PBEsol run on monoclinic (P21/c) HfO2 with Ga on 12.5% of the cation sites and Ta on 12.5% of the cation sites, stress-free, one quasi-random Hf24Ga4Ta4O64 cell (remark: not checked against measurements) finished: energy relative to the polar orthorhombic Pca2_1 phase = -60.9 meV per formula unit
r2SCAN run on CsCl-type RuAl(110) carrying a lone Ta adsorbate in every surface cell, surface area per cell: 101 Å² finished: d_Al-Ta (mean, added atom–substrate bonds) = 2.82 Å, d_Ru-Ta (mean, added atom–substrate bonds) = 2.28 Å
rev-vdW-DF2 run on the reaction SiO* → O* + Si* on Ru(10-11) (remark: this method missed its lab check) finished: forward activation barrier from the adsorbed reactant = 0.42 eV, ETS − E(gas-phase reactant) = -3.07 eV
transition-state theory on ωB97M-V//r2SCAN+rVV10 run on amorphous SiO2 with 4.1 OH/nm², reaction [CHO2]* + Ru(EtCp)2 → EtCp* + [CHO2]Ru(EtCp) (Ru(EtCp)2 = bis(ethylcyclopentadienyl)ruthenium) at a full inhibitor layer of HCOOH (bound by HCOOH + OH* → CHO2* + H2O; 4.1 per nm²), less one molecule per cell,, 10 Pa gas pressure, 1.45 nm² cell (remark: not checked against measurements; from a constrained structure, not a true saddle; one patch of a glass that a learned potential made; the constraint may raise the top; the separated products may be too high; the slab has a lower form; with estimated vibrations) finished: log10 of the net turnover frequency in s⁻¹ at 150 °C, neglecting competing reactions = -38.3, log10 of the net turnover frequency in s⁻¹ at 250 °C, neglecting competing reactions = -31.6, log10 of the net turnover frequency in s⁻¹ at 350 °C, neglecting competing reactions = -27.1
ωB97M-V//r2SCAN+rVV10 run on GeCl4 adsorbed on hydroxylated monoclinic HfO2(-111) with 2.3 × 10¹⁴ terminal and 2.3 × 10¹⁴ bridging OH per cm², molecularly adsorbed at 0.76 per nm² (remark: not checked against measurements; at best metastable, as a reacted form is lower in r2SCAN+rVV10) finished: adsorption energy, negative when adsorption is favourable = -1.50 eV
r2SCAN+rVV10 run on monoclinic P21/c phase of HfO2 with 3.12% uncompensated vacancies on the O sublattice, epitaxially matched to polar-phase (001) at -2% in-plane biaxial strain, oriented to minimize its own energy, Hf32O62 cell (remark: not checked against measurements) finished: mean strain-clamped static permittivity, electronic plus ionic = 16.9, static κ normal to the film at fixed strain, long axis out-of-plane, 2-fold axis in-plane = 14.5, direction-averaged optical permittivity = 5.04, smallest principal component of the clamped static dielectric tensor = 14.1, intermediate principal static dielectric constant (strain-clamped) = 17.8, largest principal low-frequency dielectric constant, clamped (fixed strain) = 18.6
r2SCAN run on InP (F-43m), under a constant hydrostatic tension of 2 GPa, in tension along [100], other stresses relaxed, stress and strain counted from the hydrostatic state finished: transverse strain ε_[010] under an applied tensile strain of 1% = -0.3 %, transverse strain ε_[010] under an applied tensile strain of 2.5% = -0.8 %, transverse strain ε_[010] under an applied tensile strain of 5% = -1.5 %, transverse strain ε_[010] under an applied tensile strain of 7.5% = -2.2 %, transverse strain ε_[010] under an applied tensile strain of 10% = -2.8 %, transverse strain ε_[010] under an applied tensile strain of 12.5% = -3.3 %
DD-r2SCAN run on hexagonal lanthanum oxide, vacant lanthanum site (Va_La), total magnetic moment 1 μB for q = 0 and 0 μB for q = -1, metastable configuration at q = 0 (remark: the same atoms are lower as another defect; from an extrapolated curve; such values missed their lab check) finished: ΔE_rel at q = 0, initial geometry q = -1 = 1.10 eV, Huang–Rhys factor in charge state 0, starting from the geometry of charge state -1 = 42
r2SCAN run on F-43m GaAs host with carbon incorporated at 1.56% of the gallium lattice positions (3.4×10²⁰ cm⁻³), periodic dopants in charge state q = 0, undoped lattice parameters from r2SCAN (remark: not checked against measurements) finished: computed energy gap change attributable purely to doping-induced lattice strain = 0.050 eV
ωB97M-V without VV10//ωB97X-D3(BJ) run on gaseous InH3(PMe3), name: trihydrido(trimethylphosphine)indium finished: electric dipole moment = 5.97 D
r2SCAN run on cubic gold (Au) (Fm-3m), twin lamella three spacings thick on (111), both interfaces combined (remark: rough) finished: normal displacement across the fault (positive for expansion) = 0.04 Å
HISS run on monoclinic ZrO2 (P21/c), S on O's site, on the O site with 3 Zr neighbours at a mean 2.09 Å, net spin 0 μB at charge +2 and 1 μB at charge +1 (remark: it has rearranged away from the named sites; one charge is never the lowest (negative U)) finished: ΔQ in the one-dimensional configuration coordinate diagram (+2/+1) = 3.71 amu^½ Å, largest shift in atomic position between the relaxed +2 and +1 charge states = 0.40 Å
r2SCAN-D4/SMD//B3LYP-D4 run on aqueous reaction H3PO4 + Ti(OH)3(OSi(OH)3) → Si(OH)3(OP(O)(OH)2) + Ti(OH)4, undissociated solutes at 1 mol L⁻¹ in pure water, no explicit solvent molecules (remark: checked against only a few measurements) finished: Gibbs free energy of reaction at 25 °C = 12.1 kJ mol⁻¹
ωB97M-V//ωB97X-D3(BJ) run on the gas-phase dissociation InCl2(NiPr2)⁻ → InCl(NiPr2) + Cl⁻ (remark: not checked against measurements) finished: 0 K dissociation energy = 2.01 eV
r2SCAN run on hexagonal rhenium (Re) (P6_3/mmc), Cd on Re's site at the I2 stacking fault on (0001) finished: Q_Bader(Cd), site nearest the fault plane = 0.11 e, d_min(Cd–X) at the site nearest the fault plane, X = any neighboring atom = 2.815 Å, QTAIM charge of Cd at a site remote from the fault = 0.03 e, distance between Cd and its closest neighboring atom, far from the fault = 2.786 Å, relaxation volume at a bulk-like site far from the fault plane = 2.9 Å³
r2SCAN with a full core hole run on amorphous oxide with a metal composition of In:Ga:Zn = 1:1:2, O atom (neighbours Ga at 1.89 Å (which has 4 O), Zn at 1.97 Å (5 O), Zn at 2.06 Å (4 O), In at 2.63 Å (6 O); 2.02 Å from the defect) at an O vacancy (charge +2; the missing O was bonded to 2 In and 2 Zn; nearest metals Zn at 2.0 Å, In at 2.4 Å, In at 2.4 Å, Zn at 3.0 Å and Ga at 3.4 Å), broadening width 1 eV, energies corrected to reproduce the experimental peak in ZnO (remark: such values missed their lab check; a learned potential made the glass; includes a lasting rearrangement of the glass) finished: O K-edge absorption onset at a cross section of 0.25 Mb = 531.71 eV, O K-edge absorption centroid position in the 528–548 eV window = 538.32 eV, energy position of peak 1 of 2 in the O K-edge X-ray absorption near-edge structure = 532.8 eV, O K-edge absorption peak energy (2nd of 2 peaks) = 535.5 eV
rev-vdW-DF2//r2SCAN+rVV10 run on hydroxylated α-Al2O3 substrate, (0001) face, bridging OH site density 15.3 nm⁻², reaction O-H* + SiMe3(OMe) → O-SiMe3* + MeOH (first ligand exchange), lateral cell area of 1.37 nm² (remark: r2SCAN+rVV10 missed its lab check on barriers) finished: activation energy with respect to the adsorbed reactant = 1.51 eV, ΔETS with reactants at infinite separation as reference = 0.85 eV, reverse barrier relative to an intermediate state = 0.16 eV, max(Ej − Ei) over all states i and later states j of the reaction path, including the desorbed state = 2.15 eV
PBE0-D3(BJ)//ωB97X-D3(BJ) run on dissociative electron attachment to gas-phase BaCl2 yielding Cl⁻ and BaCl (remark: not checked against measurements) finished: thermodynamic energy threshold E_thr at 0 K = 1.40 eV
HSE06 on r2SCAN geometries run on InGaZnO4 with an amorphous structure, O atom (bonded to 1 In and 2 Ga; 2.61 Å from the defect) at interstitial H (charge -1; as a hydroxyl; nearest metals Ga at 2.3 Å, In at 2.4 Å, Ga at 2.4 Å, Ga at 2.6 Å and In at 3.0 Å) (remark: such values missed their lab check; a learned potential made the glass; metals trap two of the electrons, and in HSE06 such forms are almost never as stable as charge +1; includes a lasting rearrangement of the glass) finished: ¹⁷O quadrupole coupling constant (C_Q) = 4.90 MHz
rev-vdW-DF2 run on elementary step AlH3Cl* → AlH2Cl* + H* at the Al/Rh-terminated (110) surface of RhAl (remark: this method puts whole depositions too far uphill) finished: reaction energy for separately adsorbed reactants and products = -0.47 eV
ωB97M-V//ωB97X-D3(BJ) run on gaseous CuCp(C2H4), name: (cyclopentadienyl)(ethylene)copper (remark: not checked against measurements) finished: VIE = 7.50 eV, adiabatic ionization potential = 7.31 eV
LAK on r2SCAN geometries run on amorphous indium zinc oxide with an atomic In:Zn ratio of 5:1, O atom (bonded to 4 In; 3.26 Å from the defect) at an O vacancy (charge +2; the missing O was bonded to 4 In; nearest metals In at 2.1 Å, In at 2.2 Å, In at 2.3 Å, In at 2.3 Å and In at 3.4 Å) (remark: such values missed their lab check; a learned potential made the glass; includes a lasting rearrangement of the glass) finished: ¹⁷O quadrupole coupling constant (C_Q) = 1.59 MHz
r2SCAN ΔSCF on r2SCAN+rVV10 geometries run on bixbyite-phase In2O3(111) after hydroxylation, with 3.4 OH/nm² in bridging positions, surface In atom (bonded to 5 O, and to O of the adsorbate; 1.7 Å below the adsorbate-free surface's top heavy atom; one of 2 alike) beside the adsorbed product of the step O-H* + MoO2Cl2 → O-MoO2Cl* + HCl, adsorption density 0.56 nm⁻² (remark: its lab check passed, but had no case like this; its calibration, in a metal, may not carry over; the product may have lower forms) finished: In 3d5/2 core ionization energy (relative to the vacuum level of the surface with no adsorbate, calibrated using one experimental peak) = 448.57 eV
B3LYP-D4/C-PCM with no outer waters run on aqueous [Ta(C3H4O3)(OH)3(H2O)], distorted octahedral, singlet, ligand bound by 1 alcohol O and 1 carboxyl O; ligand, in any protonation state: L-lactate finished: bond length from Ta to the ligand's alcohol O = 1.945 Å, Ta–O(carboxyl) bond length = 2.120 Å, minimum Ta–OH bond distance = 1.917 Å, Ta–OH bond length (max) = 1.932 Å, Ta–Ow bond distance = 2.299 Å
r2SCAN run on interstitial O in a stack of monoclinic HfO2(010) between W(110) electrodes with 5.6 more O per nm², 1.5 angstrom from the electrode's outer atomic plane at interface no. 1, 9.4×10¹³ per square centimetre (remark: one site in one model) finished: Bader electrons gained by the electrode from the defect = -1.01, distance from the O atom to its nearest bonded neighbour, Hf = 2 Å, charge state of the O atom by Bader charge partitioning = -1.22 e
optB88-vdW//rev-vdW-DF2 run on CH2CCCHCHC + O → CHCCCHCHC + OH reaction with all species adsorbed on Rh(211) (remark: not checked against measurements) finished: reaction energy for separately adsorbed reactants and products = -0.18 eV
RPBE ΔSCF on r2SCAN+rVV10 geometries run on p(2×2)-O/Ir(111) (0.25 ML, fcc hollow), surface O atom (bonded to N of the adsorbate; 1.9 Å above the adsorbate-free surface's top heavy atom) beside reacted NF3 (split into NO (with O from the slab, with no bond to the surface) and 3 × F (on Ir)), adsorption density 0.98 nm⁻² (remark: its lab check passed, but had no case like this; other products may be lower) finished: oxygen 1s electron binding energy below the Fermi level after calibration against a single experimental peak = 533.96 eV
PBEsol + transition-state theory with r2SCAN vibrations run on orthorhombic yttrium monosilicide (YSi) (Cmcm), vacant yttrium site (Va_Y) (remark: the same calculation in r2SCAN missed its lab check on diffusion in compounds) finished: log10 Dd ∥ c (defect diffusivity in cm²/s, T = 300 °C) = -20.4
scalar-relativistic r2SCAN run on isolated neutral Co–Cu atom pair, lowest electronic state found, relative to the separated-atom limit (remark: not checked against measurements) finished: pair potential V(r) at r = 0.6 Å = 631.0 eV, pair potential V(r) at r = 0.7 Å = 359.8 eV, pair potential V(r) at r = 0.8 Å = 216.8 eV
HSE06 on r2SCAN geometries run on Ce-doped SnO2 (P42/mnm, 3.12% of Sn sites substituted, 8.6×10²⁰ cm⁻³), regularly spaced neutral dopants, constrained to the pristine r2SCAN cell, no SO coupling (remark: not checked against measurements) finished: ratio of doped to pristine conduction band velocity where EF would lie with one electron per dopant, corrected for the array's zone folding = 0.89, spectral weight retained by the unfolded CB at the energy that one electron per dopant would fill it to = 76 %, Ce contribution to the conduction band at the energy reached by filling it with one electron per dopant = 11 %, replaced-atom character of the undoped conduction band at the energy corresponding to a filling of one electron per dopant = 1.8 %
DD-PBE0 on r2SCAN geometries run on an extra Ru atom in amorphous HfO2, charge +3, Fermi level at mid-gap, mean over cells' lowest sites (remark: not checked against measurements; a learned potential made the glass) finished: E_sol (ref. free Ru atom) = -2.85 eV
PBEsol run on adsorbed nickel cluster of 3 atoms on clean GaN(10-10), most stable cluster geometry obtained, surface reaction not included (remark: the same calculation in r2SCAN+rVV10 missed its lab check) finished: Eb = [n E_adatom/slab − E_cluster/slab − (n − 1) E_slab]/n = 0.75 eV, E_(N−1) + E1 − EN (adsorbed clusters and isolated adatom) = 1.14 eV, formation energy per metal atom (reference: bulk metal) = 1.44 eV, cohesive energy per atom of the adsorbed cluster, including its bonding to the surface, vs. free atoms (positive = bound) = 4.02 eV